Task: estimate the HSE06 on r²SCAN geometries result for an In atom (bonded to 6 O at 2.06 to 2.40 Å) in a-InGaO (In:Ga = 1:1) (defect-free, melt-quenched sample 8) (remark: such values missed their lab check, which had only other elements; a learned potential made the glass).
Answer: quadrupole coupling C_Q of ¹¹⁵In -231 MHz

Task: estimate the r2SCAN result for an In atom (bonded to 5 O at 2.07 to 2.28 Å) in amorphous In-Zn oxide (In:Zn = 2:1) (defect-free, quenched sample 6) (remark: such values missed their lab check, which had only other elements; a learned potential made the glass).
Answer: quadrupole coupling C_Q of ¹¹⁵In -228 MHz and field-gradient asymmetry η 0.69

Task: estimate the LAK on r²SCAN geometries result for an In atom (bonded to 5 O; to 6 O without the defect; 2.40 Å from the defect) at an O vacancy holding one H (charge +1; as H on metal; the missing O was bonded to 2 In and 1 Ga; nearest metals Ga at 1.9 Å, In at 2.1 Å, In at 2.4 Å, Ga at 3.0 Å and In at 3.1 Å) in a-InGaO (In:Ga = 2:1) (remark: such values missed their lab check, which had only other elements; a learned potential made the glass).
Answer: quadrupole coupling C_Q of ¹¹⁵In -208 MHz

Q: What does HSE06 on r²SCAN geometries give for an In atom (bonded to 6 O; 2.68 Å from the defect) at interstitial H (charge -1; as a hydroxyl; nearest metals Ga at 2.5 Å, Ga at 2.5 Å, In at 2.6 Å, In at 2.7 Å and In at 2.8 Å) in amorphous oxide with a metal composition of In:Ga:Zn = 4:1:1 (remark: such values missed their lab check, which had only other elements; a learned potential made the glass; the structure isn't a minimum in HSE06; metals trap two of the electrons, and in HSE06 such forms are almost never as stable as charge +1)?
A: The quadrupole coupling C_Q of ¹¹⁵In is -259 MHz.